TaMoCuPt (space group Pmmm) / GGA-PBEsol / bulk modulus K: 246 GPa